Computed values

Cl at an interstitial site in amorphous In-Ga-Zn oxide (In:Ga:Zn = 1:4:1 at. ratio) (avg. over sites) was studied in HSE06 (relaxed in HSE06) (remark: a learned potential made the glass; not checked against measurements; a lower hop is often missed; one hop doesn't show how mobile it is), where its minimum Cl jump barrier, charge state -1 equals 1.46 eV.
RuCl₃ adsorbed on RuAl(110) exposing both Al and Ru atoms was studied in rev-vdW-DF2 (remark: some starts fell apart, so it may be short-lived), where its shortest Ru–Al bond length between adsorbate and surface equals 2.40 angstrom, its d_min(Ru_ads-Ru_surf) equals 2.74 angstrom, its shortest Cl–Ru bond length between adsorbate and surface equals 2.40 angstrom and its maximum Ru–Cl bond distance in the adsorbate equals 2.53 angstrom.
gaseous NbF5(C2H4) (name: (ethylene)pentafluoroniobium) was studied in binary-encounter-Bethe (BEB) theory on G0W0 levels//ωB97X-D3(BJ) (remark: not checked against measurements), where its total electron impact ionisation cross-section at 12 eV equals 0.00737 Å², its total electron impact ionisation cross-section at 15 eV equals 0.319 Å², its total electron impact ionisation cross-section at 20 eV equals 2.70 Å², its total electron impact ionisation cross-section at 30 eV equals 7.36 Å², its total electron impact ionisation cross-section at 50 eV equals 12.1 Å² and its total electron impact ionisation cross-section at 70 eV equals 14.0 Å².
Within rev-vdW-DF2//r2SCAN+rVV10, the reaction O-H* + ZrBr4 → O-ZrBr3* + HBr (first ligand exchange) on hydroxylated m-HfO₂(1̄11) surface with 2.3 nm⁻² terminal and 2.3 nm⁻² bridging OH (cell area 1.31 nm²) (remark: not checked against measurements; other bonds change too) is found to have a reaction energy with reactants and products at infinite separation of -1.03 eV, an energy of the adsorbed products relative to the separated reactants, prior to desorption of -1.62 eV and a desorption energy of the gas-phase product of 0.59 eV.
Within r2SCAN with HSE06 band edges + a polaron self-interaction correction, Ca on Mg's site in MgAl2O4 spinel [Fd-3m] (remark: such peaks were too low in GaN) is found to have an Eem (radiative e⁻ capture, initial charge +1) of 5.04 eV.
Within r2SCAN, the hcp Ru(0001) / L12 Zr3Al(111) junction (listed from the bottom up, matched at 16:3 surface cells, strained by up to 0.4%, each crystal's close-packed rows turned from the last one's by 30°) (remark: an idealized interface) is found to have a vertical spacing between the top Ru plane and the bottom Zr₃Al plane of 2.32 angstrom, a smallest Ru–Al spacing between the lower Ru and the upper Zr₃Al of 2.52 angstrom and a smallest Ru–Zr spacing between the lower Ru and the upper Zr₃Al of 2.52 angstrom.
La-doped antipolar orthorhombic Pbca HfO₂ with 6.25% La on the cation sites and 1.56% charge-compensating O vacancies on the O sites (film constrained in plane to the (001) net of the polar phase, biaxially strained by -2%, own lowest-energy orientation, alloy modeled by one Hf₃₀La₂O₆₃ SQS) was studied in r2SCAN+rVV10, where its effective coordination number of La equals 6.5, its mean bond length of lanthanum atoms equals 2.384 angstrom, its effective coordination number of Hf equals 6.7, its mean bond length of hafnium atoms equals 2.132 angstrom, its effective coordination number of O equals 3.4 and its mean bond length of oxygen atoms equals 2.136 angstrom.
Within DD-PBE0 on HSE06 geometries, Zn on Sn's site next to a vacancy of O in rutile SnO2 [P42/mnm] (charge +1, spin 1/2, about Cs symmetry, nucleus: Sn with 5 O at 1.95 to 2.04 Å, 3.93 Å from the atom with the most spin) is found to have an atomic spin population (Voronoi partitioning) of 0.000 electrons.
Pt in an interstitial position (Ptᵢ) in cubic ZnS was studied in DD-RSH-CAM (remark: a lower state may be missing; a further charge may be stable; this method missed its lab check), where its most positive stable charge state equals 2 e and its lowest stable charge state equals 0.00 e.
Within r2SCAN+rVV10//rev-vdW-DF2, CHOH adsorbed on the Mo(110) surface with 2.3 preadsorbed EtCp ligands per nm² (supercell area of 1.75 nm²) (remark: the same calculation in rev-vdW-DF2 missed its lab check on clean surfaces) is found to have a formation energy taking CH₄(g), H₂O(g) and H₂(g) as reference states of 1.22 eV.
Within PBEsol on HSE06 geometries, the complex formed by Ga-site Mn and N-site P (Mn_{Ga}–P_{N}) in wurtzite GaN (charge 0, spin 2, about C3v symmetry, nucleus: N with 4 Ga at 1.98 to 2.01 Å, 2.65 Å from the atom with the most spin) is found to have a ¹⁴N isotropic hyperfine coupling constant of 0.69 MHz, a dipolar hyperfine coupling T of ¹⁴N (A∥ = A_iso + 2T) of 0.17 MHz, a CQ(¹⁴N) of 0.48 MHz and an atomic spin population (Voronoi partitioning) of 0.012 electrons.
Within r2SCAN on HSE06 geometries, N on O's site next to Y on Zr's site in monoclinic ZrO2 [P21/c] (charge +3, spin 1/2, on the O site with 3 Zr at a mean 2.09 Å, about C1 symmetry, nucleus: Y with 6 O at 2.16 to 2.35 Å, part of the defect, 3.63 Å from the atom with the most spin) is found to have an atomic spin population (Voronoi partitioning) of 0.001 electrons.
Within a mean-field microkinetic model on rev-vdW-DF2 (worse than guessing on published processes), thermal ALD of TiSi on Si-terminated TiSi(210) (axes b < c < a) from TiCpCl3, then SiCl4, then H2 (doses: 10 Pa for 2 s then 100 Pa for 10 s then 100 Pa for 10 s, with 5 s purges) (remark: this model missed its lab check; the model has no sink for the precursor's carbon, so any that stays limits growth; some by-products' volatility is assumed; no growth of TiSi, with solid TiC favoured; that may be false, as this functional puts deposition too far uphill; the cycles swing, perhaps falsely, and their mean is taken) is found to have a net Si growth per cycle at 400 °C of 0.066 atoms/nm² and a net Ti growth per cycle at 400 °C of 0.068 atoms/nm².
Within r2SCAN, an In atom (bonded to 6 O; 2.67 Å from the defect) at interstitial H (charge +1; as a hydroxyl; nearest metals In at 2.6 Å, Zn at 2.7 Å, In at 2.7 Å, Ga at 2.7 Å and In at 3.0 Å) in amorphous InGaZnO_x (In/Ga/Zn molar ratio 2/1/2) (remark: not checked against measurements; a learned potential made the glass; without the cell's charged background, about 0.2 eV higher per unit of positive charge; with the core hole its sign may differ) is found to have a ΔEB(In 1s, initial state) with respect to the pristine-film In average of -0.31 eV and an initial-state In 1s core-level binding energy shift relative to the same atom in the defect-free structure of 0.34 eV.
Within r2SCAN-D4/SMD//B3LYP-D4, the aqueous cleavage of the Si-N bond of Si(OPO(OH)2)(OH)2-NHSiH3 (a cluster model of nitride in phosphoric acid) by H3PO4 with H3O⁺ (3 additional explicit water molecules, 1 M preassociated etchant, associative pathway) (remark: this method missed its lab check; the change with temperature is unreliable; ωB97M-V's Si-N barriers are far below those from measured etch rates) is found to have a log10 of the reaction rate per bond in 1/s from the Eyring equation at 80 °C with the preassociated etchant complex at 1 M of 9.1 and a log10 of the reaction rate per bond in 1/s from the Eyring equation at 160 °C with the preassociated etchant complex at 1 M of 8.6.
an Al-terminated D023-ZrAl₃(110) slab with adsorbed atomic F (supercell area of 1.47 nm²) was studied in optB88-vdW//rev-vdW-DF2 (remark: not checked against measurements; the surface itself rearranges; may be far too high, as forms that rebuild the surface were set aside), where its average formation energy per adsorbate with respect to F₂ gas, 14.3 adsorbates/nm² equals -4.59 eV and its average formation energy per adsorbate with respect to F₂ gas, 16.3 adsorbates/nm² equals -4.56 eV.
Within HSE06, Ru on a lattice site (Ru_{C}) in C [Fd3̄m, #227] (charge +1, spin 1/2, about D2d symmetry, nucleus: C with 4 C at 1.53 to 1.55 Å, 3.92 Å from the atom with the most spin, mean of 4 alike) is found to have an isotropic ¹³C hyperfine coupling constant of 3.99 MHz, a dipolar ¹³C hyperfine coupling constant T (A∥ = a_iso + 2T) of 1.07 MHz, an atomic spin population (Voronoi partitioning) of 0.006 electrons, a PAW-sphere s spin population of the atom of 0.001 electrons and a l = 1 component of the spin population in the atom's PAW sphere of 0.004 electrons.
anion-site Se-doped (4.17%) layered hexagonal ZnO, constrained flat (no applied stress or strain, modeled with a Zn₄₈O₄₆Se₂ cell) was studied in r2SCAN+rVV10, where its mean net Bader charge of Zn equals 1.29 e, its mean net Bader charge of O equals -1.31 e and its mean net Bader charge of Se equals -0.87 e.
Within TASK on r2SCAN geometries, InAlP2 (P-4m2) with C on 1.56% of the P sites (3.4×10²⁰ cm⁻³) (ordered alloy, periodic array of neutral dopants, at the undoped r2SCAN lattice, no spin-orbit coupling) (remark: the same calculation in HSE06 missed its lab check) is found to have a hole optical effective mass (undoped host, same hole concentration, jellium background) of 0.581 m₀ and an unscreened plasma energy of the undoped host at the same hole concentration with a jellium background of 0.898 eV.
Within r2SCAN on HSE06 geometries, the complex formed by Al-site Si and a native N interstitial (Si_{Al}–Nᵢ) in wurtzite AlN (charge -1, spin 1/2, about C1 symmetry, nucleus: Al with 4 N at 1.89 to 1.91 Å, 2.69 Å from the atom with the most spin) (remark: this charge is never the stable one) is found to have an aluminum-27 nuclear quadrupole coupling eQV_zz/h of -1.42 MHz and an atomic spin population (Voronoi partitioning) of 0.090 electrons.
Within RPBE on r2SCAN geometries, one impact of a neutral 25 eV Ar atom on silicon (100)-(2×1) with each dimer atom bonded to one hydrogen, after 3.4 per nm² of the hydrogen is replaced by fluorine (incident along the surface normal, on a trajectory passing 1.44 Å from the F atom 1.5 Å above the top and 1.75 Å from the Si atom at the top, substrate at 0 K, at the moment of maximum force on the projectile) (remark: not checked against measurements; one trajectory, not a mean) is found to have an E_pot relative to the resting slab plus the isolated projectile of 9.02 eV.
Within optB88-vdW//rev-vdW-DF2, SiClI₂* → SiI₂* + Cl* on C49 TiSi₂(021) (Si-terminated, a < c < b setting) (remark: the same calculation in rev-vdW-DF2 missed its lab check; the surface itself rearranges; an adsorbate has partly split) is found to have an activation barrier relative to the adsorbed reactant of 0.51 eV.
The reaction C-C + HBr → C-Br + H-C of one molecule with one C-C bond in hydrogenated amorphous carbon (a-C:H) with 36% H (modelled as C96H54) (at one 1.58 Å bond picked for a low transition state, with the attacked C bonded to 1 H and 2 C, and the leaving C to 4 C at angles of 91°, 113° and 133° to the bond) was studied in r2SCAN on r2SCAN+rVV10 geometries (remark: not checked against measurements; the glass is a bond-switching model), where its initial-state energy (molecule next to the bond) referenced to the free gas and the bare glass equals -0.17 eV.
Within r2SCAN, arsenic-doped ZnSe (F-43m) with a dopant concentration of 6.9×10²⁰ atoms/cm³ (3.12% of the selenium replaced) (without spin-orbit coupling, periodic arrangement of neutral dopant atoms, undoped bulk r2SCAN cell dimensions) (remark: not checked against measurements) is found to have a change in energy with doping of the lowest level arising from valence band edge splitting of -0.377 eV, a spectral weight w of the lowest-lying state split from the VB edge of 19 %, a shift of the second-lowest VBM sublevel (doped − undoped) of 0.189 eV and a SW of the 2nd-lowest VBM sublevel of 80 %.
Within r2SCAN, an O-vacancy defect close to the Al₂O₃-on-InAs(001) interface (InAs termination: In) (4.5 Å into the amorphous Al2O3 from interface 2, the lower cation-terminated (001) face of InAs against Al2O3, at a site bonded to 3 Al) (remark: one site in one model; one charge is only metastable; includes a wider rearrangement of the stack; a nearby site is lower; a lower state of another sort isn't counted; a lower structure may be missing; the same calculation in HSE06 missed its lab check) is found to have a thermodynamic charge-state transition energy (+2/+1) from the valence band top of InAs of 2.39 eV and a thermodynamic charge-state transition energy (+2/0) from the valence band top of InAs of 1.28 eV.
Within HSE06, Au on Ti's site in tetragonal PbTiO3 [P4mm] is found to have a shortest Au–O separation, defect charge -3 of 1.98 angstrom and a Δr(Au) from the lattice site, q = -3 of 1.04 angstrom.
Within r2SCAN, the complex formed by Ga-site Zn and an O-site vacancy (Zn_{Ga}–V_{O}) in monoclinic Ga₂O₃ (charge -1, on the O site with 3 Ga at 1.84 to 1.94 Å and the Ga site with 6 O at 1.94 to 2.07 Å, atom: Ga with 3 O at 1.89 to 1.94 Å and 1 Ga at 2.49 Å, 1.6 Å from the defect) (remark: the vacancy's electrons may be shared out unevenly) is found to have a ground-state q_Bader(Ga) of 1.31 e and a Ga Bader charge variation ΔQ with respect to the perfect lattice of -0.60 e.
Nb/Ni(100) (single adatom) was studied in RPBE, where its energy change on exchange with a surface atom equals -0.774 eV.
Hf₀.₇₅Zr₀.₂₅O₂:Ca (3.12 cat%) in the monoclinic P21/c phase with compensating V_O on 1.56% of sites (cell and ions relaxed to zero stress, single Hf₂₃Zr₈CaO₆₃ SQS cell) was studied in PBEsol, where its average clamped static dielectric constant equals 18.6, its smallest principal static relative permittivity, strain-clamped equals 15.5, its intermediate principal static κ at fixed strain equals 19.4 and its largest principal static relative permittivity ε^S equals 21.0.
a single Ru adatom at an A step (with a square microfacet), with Si in every third site of its edge, of Ru(0001) was studied in RPBE (remark: the same calculation in r2SCAN+rVV10 missed its lab check on metal adatoms; functionals disagree on its spin; the added element's arrangement is assumed), where its adsorption energy at the step foot, relative to the free atom (negative = bound) equals -5.645 eV.
Within r2SCAN+rVV10, the band of the O-H stretch of weakly hydrogen-bonded OH bonded to Si (the lower in wavenumber of 2 such; one mode per cell) at the reacting site before the step Sn-O-H* + HfCl4 → Sn-O-HfCl3* + HCl (earlier: SnCl4 binds at O-H and loses Cl as HCl, then H2O replaces the grafted group's Cl with OH, releasing HCl (three times)) on α-cristobalite SiO2(101) with 4.9 single silanols per nm² (1.6 nm² cell) (remark: such values missed their lab check in r2SCAN+rVV10) is found to have a ν̃_harm of 3679 cm⁻¹ and a harmonic frequency ω of the deuterated analog (D for H) of 2680 cm⁻¹.
Si-H bond scission in Si(OSiH₃)₂(SiH₃)-H by OH⁻ with N(CH₃)₄⁺ in aqueous solution (model of silicon's native oxide) (3 additional explicit water molecules, 1 M preassociated etchant, associative pathway) was studied in ωB97M-V/C-PCM//B3LYP-D4 (remark: this method missed its lab check), where its Gibbs free energy of association of the separated reactants into the reactant complex at 25 °C equals 25.6 kJ mol⁻¹, its free energy of TS1 (Si–O formation with H transfer) relative to the isolated reactants at 25 °C equals 27.0 kJ mol⁻¹, its relative Gibbs energy of intermediate 1 (adduct, 25 °C, separated reactants = 0) equals -17.0 kJ mol⁻¹, its relative free energy of TS2 at 25 °C (Si-H cleavage, separated reactants taken as zero) equals 13.7 kJ mol⁻¹, its G(INT2) − G(separated reactants) at 25 °C (bond broken, new group on the center) equals 0.1 kJ mol⁻¹ and its ΔG of the product complex vs. separated reactants (25 °C) equals -119.6 kJ mol⁻¹.